YCoC2 [Amm2, orthorhombic] by r2SCAN (remark: doubtful) -> resistivity ρ at 300 K 59 micro-ohm cm
Be4Zn4S7Se [P3m1, trigonal] by PET-OMat-S+D3(BJ) (machine-learned potential) (remark: without LO-TO splitting) -> ω_max(Γ) 633 cm-1
BaMg2As2 [C2/m, monoclinic] by r2SCAN -> average volume per atom 27 Å³ per atom
Ca3CuAg2 [P4/mmm] by BLYP -> average volume per atom 25 Å³ per atom